{"formula": "HZO (HfZrO4)", "sg": "Pc", "case": "substitutional Ta impurity at the Hf site complexed with an interstitial H atom, polar orthorhombic phase, Hf and Zr in alternate (001) planes, charge -1, spin 1/2, about C1 symmetry, nucleus: Zr with 7 O at 2.03 to 2.27 Å, 3.42 Å from the atom with the most spin", "xc": "DD-PBE0 on HSE06 geometries", "remark": "not checked against measurements", "quadrupolar coupling constant of ⁹¹Zr [MHz]": 26.6}
{"formula": "monoclinic zirconia", "case": "substitutional F impurity at the O site complexed with a substitutional Ge impurity at the Zr site, charge 0, spin 1/2, on the O site with 3 Zr at a mean 2.09 Å, about C1 symmetry, nucleus: Zr with 7 O at 2.06 to 2.28 Å, 3.74 Å from the atom with the most spin", "xc": "HSE", "remark": "this charge is never the stable one", "quadrupolar coupling constant of ⁹¹Zr [MHz]": -21.0, "nuclear quadrupole coupling asymmetry η": 0.21, "site spin magnetisation (Voronoi-cell integration) [electrons]": 0.004, "spin-up minus spin-down s occupation in the atom's PAW sphere [electrons]": 0.001, "d-orbital spin population in the atom's PAW sphere [electrons]": 0.003}